First-principles data

1. Y3Pd2Ge4 in C2/m: r²SCAN real part of the dielectric constant at a wavelength of 633 nm -1.2, imaginary part of the dielectric function at 633 nm 16
2. Y3Pt4Al2 in C2/m: r²SCAN real part of the dielectric constant at a wavelength of 633 nm -4.5, imaginary part of the dielectric function at 633 nm 12
3. Y3AsTe2 in C2/m: r²SCAN+rVV10 real part of the dielectric constant at a wavelength of 633 nm 2.4, imaginary part of the dielectric function at 633 nm 3.2
4. HfAgZn14 in Amm2: r²SCAN real part of the dielectric constant at a wavelength of 633 nm -15, imaginary part of the dielectric function at 633 nm 34
5. LaYCo4B4 in P4/mmm: r²SCAN real part of the dielectric constant at a wavelength of 633 nm 2.1, imaginary part of the dielectric function at 633 nm 17
6. Ni4Cu3Si in I4/mmm: r²SCAN real part of the dielectric constant at a wavelength of 633 nm -9.5, imaginary part of the dielectric function at 633 nm 18
7. Sc4PdAg in F-43m: r²SCAN real part of the dielectric constant at a wavelength of 633 nm -0.41, imaginary part of the dielectric function at 633 nm 23
8. Pd2Cu3Zn4 in C2/m: r²SCAN real part of the dielectric constant at a wavelength of 633 nm -15, imaginary part of the dielectric function at 633 nm 6.2
9. V5Mo2 in C2/m: r²SCAN real part of the dielectric constant at a wavelength of 633 nm -1.6, imaginary part of the dielectric function at 633 nm 29
10. TiRuC in P-62m: r²SCAN real part of the dielectric constant at a wavelength of 633 nm 21, imaginary part of the dielectric function at 633 nm 25
11. CaRhPdGa2 in I-4m2: r²SCAN real part of the dielectric constant at a wavelength of 633 nm -6.1, imaginary part of the dielectric function at 633 nm 20
12. CaY3Ag4 in P4/mmm: r²SCAN real part of the dielectric constant at a wavelength of 633 nm -4.4, imaginary part of the dielectric function at 633 nm 5.0
13. V2AuAl in P4/mmm: r²SCAN real part of the dielectric constant at a wavelength of 633 nm 11, imaginary part of the dielectric function at 633 nm 19
14. CrNiAl2 in P4/mmm: r²SCAN real part of the dielectric constant at a wavelength of 633 nm 7.0, imaginary part of the dielectric function at 633 nm 22
15. Ba5Ag6 in Cmmm: r²SCAN real part of the dielectric constant at a wavelength of 633 nm -5.5, imaginary part of the dielectric function at 633 nm 11
16. Tm2Ni2Al in Immm: r²SCAN real part of the dielectric constant at a wavelength of 633 nm -2.8, imaginary part of the dielectric function at 633 nm 18